Sc4NiAu2Ga (R-3m); MACE-MPA-0 (machine-learned potential); elastic stiffness c44: 31.06 GPa; Poisson's ratio (Hill): 0.321; polycrystalline longitudinal elastic wave velocity vl: 4.115 km/s; S-wave velocity of the polycrystalline material: 2.114 km/s; θD from the mean sound velocity: 265.4 K
tetragonal V2Sb (I4/mmm); PET-OMat-S (machine-learned potential); elastic stiffness c44: 63.29 GPa; Poisson's ratio (Hill): 0.321; polycrystalline longitudinal elastic wave velocity vl: 5.397 km/s; S-wave velocity of the polycrystalline material: 2.773 km/s; θD from the mean sound velocity: 367.4 K
tetragonal Rb2MnI4 (I4/mmm); MACE-MPA-0 (machine-learned potential) (remark: not the ground state); elastic stiffness c44: 6.66 GPa; Poisson's ratio (Hill): 0.271; polycrystalline longitudinal elastic wave velocity vl: 2.570 km/s; S-wave velocity of the polycrystalline material: 1.440 km/s; θD from the mean sound velocity: 134.1 K
hexagonal CoPtNi6 (P-6m2); PET-OMat-S (machine-learned potential); elastic stiffness c44: 57.74 GPa; Poisson's ratio (Hill): 0.329; polycrystalline longitudinal elastic wave velocity vl: 5.309 km/s; S-wave velocity of the polycrystalline material: 2.680 km/s; θD from the mean sound velocity: 396.0 K
tetragonal Zr2PdNiCu2In2 (P-4m2); PET-OMat-S (machine-learned potential); elastic stiffness c44: 67.25 GPa; Poisson's ratio (Hill): 0.345; polycrystalline longitudinal elastic wave velocity vl: 4.596 km/s; S-wave velocity of the polycrystalline material: 2.236 km/s; θD from the mean sound velocity: 292.2 K
tetragonal La10Ag8LiZn (I4/mmm); SevenNet-0 (machine-learned potential); elastic stiffness c44: 9.82 GPa; Poisson's ratio (Hill): 0.413; polycrystalline longitudinal elastic wave velocity vl: 2.922 km/s; S-wave velocity of the polycrystalline material: 1.124 km/s; θD from the mean sound velocity: 124.8 K
hexagonal EuPt5 (P6/mmm); PET-OMat-S (machine-learned potential); elastic stiffness c44: 71.68 GPa; Poisson's ratio (Hill): 0.312; polycrystalline longitudinal elastic wave velocity vl: 3.936 km/s; S-wave velocity of the polycrystalline material: 2.059 km/s; θD from the mean sound velocity: 257.8 K
Cu3AlTe4 (I-42m); PET-OMAD-S (machine-learned potential); elastic stiffness c44: 12.82 GPa; Poisson's ratio (Hill): 0.424; polycrystalline longitudinal elastic wave velocity vl: 3.459 km/s; S-wave velocity of the polycrystalline material: 1.256 km/s; θD from the mean sound velocity: 143.8 K
tetragonal BaY2O2 (I4/mmm); SevenNet-l3i5 (machine-learned potential) (remark: doubtful: it relaxed to a cell whose proportions differ from the given one's by over 8%); elastic stiffness c44: 25.24 GPa; Poisson's ratio (Hill): 0.316; polycrystalline longitudinal elastic wave velocity vl: 5.574 km/s; S-wave velocity of the polycrystalline material: 2.894 km/s; θD from the mean sound velocity: 317.7 K
rhombohedral Sc2Fe17 (R-3m); MACE-MPA-0 (machine-learned potential); elastic stiffness c44: 66.96 GPa; Poisson's ratio (Hill): 0.224; polycrystalline longitudinal elastic wave velocity vl: 5.270 km/s; S-wave velocity of the polycrystalline material: 3.145 km/s; θD from the mean sound velocity: 441.1 K
rhombohedral SrZnGe2O6 (R-3); rigid-ion Morse (force field); elastic stiffness c44: 18.38 GPa; Poisson's ratio (Hill): 0.288; polycrystalline longitudinal elastic wave velocity vl: 5.751 km/s; S-wave velocity of the polycrystalline material: 3.138 km/s; θD from the mean sound velocity: 437.7 K
rhombohedral Ca4SSe3 (R-3m); PET-MAD-S 1.6 (machine-learned potential); elastic stiffness c44: 42.50 GPa; Poisson's ratio (Hill): 0.223; polycrystalline longitudinal elastic wave velocity vl: 5.369 km/s; S-wave velocity of the polycrystalline material: 3.206 km/s; θD from the mean sound velocity: 359.2 K